We ran PBEsol with the coupling to phonons on Zr3Te2 (space group I4/mmm, tetragonal) and found that its Sommerfeld coefficient is 8.07 mJ/(mol K²).
When La3DyC8 (space group P4/mmm) is calculated with r2SCAN meta-GGA, the enthalpy of formation is -0.3 eV/atom.